Calculations on N on O's site in amorphous In-Ga-Zn oxide (In:Ga:Zn = 2:2:1) (charge -1, as a nitride ion, with N bonded to Ga at 1.88 Å, Ga at 1.89 Å, In at 2.22 Å, In at 2.29 Å) with r²SCAN (remark: a learned potential made the glass) yield an ω$_{max}$ of the defect (harmonic, host fixed) of 743 cm⁻¹ and an atoms-in-molecules (AIM) charge on that nitrogen atom of -1.62 e.